With hybrid DFT (HSE06), we obtain for the fluorine-hafnium pair (F(O)–Hf(Al)) in theta-aluminum(III) oxide (charge -1, spin 1/2, on the O site with 3 Al at a mean 1.83 Å and the Al site with 6 O at a mean 1.93 Å, about C1 symmetry, nucleus: O with 3 Al at 1.74 to 1.87 Å, 3.46 Å from the atom with the most spin) a ¹⁷O A-tensor eigenvalue of smallest magnitude of -21.3 MHz, an intermediate-magnitude principal value of the ¹⁷O hyperfine tensor of -21.4 MHz, a ¹⁷O HFC principal value Aii (greatest in magnitude) of -28.4 MHz and a core-polarisation term of the isotropic ¹⁷O HFCC of 1.31 MHz.